Computed values

Ca2NiTe4O10Cl2 (#2) by r2SCAN+U shifted to the HSE06 gap → refractive index (589 nm, 44° from c) 1.93, real part of the refractive index at 589 nm with the electric field 44° off the a axis 2.06, RI at 589 nm (vibration direction 39° from b) 2.10
Y2Fe2CP2 (#12) by r²SCAN → Y 4d orbital occupancy per atom 2.2, Fe 3d orbital occupancy per atom 6.9, iron 3d band centre (filled states only, Fermi level at zero) -2.84 eV, C 2p orbital occupancy per atom 3.3, carbon 2p band centre (filled states only, Fermi level at zero) -4.01 eV, P 3p orbital occupancy per atom 3.8